Calculated properties

(110) ordered Hf0.6Zr0.4C surface [I4/mmm, #139], 6.9 Å film / r²SCAN+SOC (remark: doubtful: it includes the strain energy of another functional's geometry) / surface formation energy: 1.83 J m⁻²
(100) Ag5AuZn6 surface [C2/m, #12], 6.8 Å film / DFT (PBEsol) / surface formation energy: 1.00 J m⁻²
(11-20) AsCuGeS surface [R3m, #160], 9.6 Å film / r2SCAN meta-GGA / surface formation energy: 0.63 J m⁻²
(110) Ge2PdPt3 surface [Pmc2_1, #26], 9.9 Å film / DFT (PBEsol) / surface formation energy: 1.42 J m⁻²
(100) Ac2Cu2O5 surface [C2/m, #12], 12.7 Å film / r2SCAN meta-GGA / surface formation energy: 0.59 J m⁻²
MgScPt [Pnma], (001) surface, 12.4 Å film / r²SCAN+SOC / surface formation energy: 1.34 J m⁻²
Zr5Rh4Cu [P4/mmm], (110) surface, 4.6 Å film / DFT (PBEsol) / surface formation energy: 1.63 J m⁻²
(11-20) Co5Rh2 surface [R-3m, #166], 6.4 Å film / SevenNet-l3i5 (machine-learned potential) / surface formation energy: 2.40 J m⁻²
(001) Ga2IrO6 surface [Pnnm, #58], 12.5 Å film / MACE-MPA-0 (machine-learned potential) / surface formation energy: 1.12 J m⁻²
(110) Ag5Pt3 surface [P4/mmm, #123], 9.9 Å film / PET-OMAD-S (machine-learned potential) / surface formation energy: 1.44 J m⁻²
ZnMoO4 [P2/c], (110) surface, 7.2 Å film / DFT-LDA (remark: doubtful: it includes the strain energy of another functional's geometry) / surface formation energy: 0.88 J m⁻²
LaRuFeP2 [I-4m2], (100) surface, 5.9 Å film / HSE06 hybrid DFT (remark: doubtful: it includes the strain energy of another functional's geometry) / surface formation energy: 1.85 J m⁻²
(100) CuNiO2 surface [C2/m, #12], 7.2 Å film / DFT (PBEsol) / surface formation energy: 0.78 J m⁻²
(010) double perovskite LuNbO6Sr2 surface, 11.6 Å film / r2SCAN meta-GGA / surface formation energy: 1.28 J m⁻²
(11-20) ordered Al0.5Ga0.5N surface [P3m1, #156], 4.7 Å film / rSCAN (remark: doubtful: it includes the strain energy of another functional's geometry) / surface formation energy: 2.31 J m⁻²
(101) SnZr2 surface [I4/mmm, #139], 13.8 Å film / WC (remark: doubtful: it includes the strain energy of another functional's geometry) / surface formation energy: 1.91 J m⁻²
(010) Au4Pd3 surface [Immm, #71], 7.9 Å film / EAM (force field) / surface formation energy: 1.28 J m⁻²
(001) MgRu6V5 surface [Immm, #71], 12.6 Å film / MACE-MPA-0 (machine-learned potential) / surface formation energy: 2.56 J m⁻²
(110) Ag8Ni surface [I4/mmm, #139], 18.0 Å film / DFT (PBEsol) / surface formation energy: 1.10 J m⁻²
(11-20) AgCu2Ru surface [P3m1, #156], 4.0 Å film / PET-OMat-S (machine-learned potential) / surface formation energy: 1.54 J m⁻²
TiWO3 [C2/m], (100) surface, 15.6 Å film / SCAN+rVV10 (remark: doubtful: it includes the strain energy of another functional's geometry) / surface formation energy: 1.53 J m⁻²
(110) Ag8In2Sn surface [C2/m, #12], 8.1 Å film / DFT (PBEsol) / surface formation energy: 0.99 J m⁻²
(110) Ag9Cu surface [P4/m, #83], 9.0 Å film / r²SCAN+SOC (remark: doubtful: it includes the strain energy of another functional's geometry) / surface formation energy: 1.15 J m⁻²
(010) Au3BiInSb surface [P2_1/m, #11], 6.1 Å film / GAM (remark: doubtful: it includes the strain energy of another functional's geometry) / surface formation energy: 0.22 J m⁻²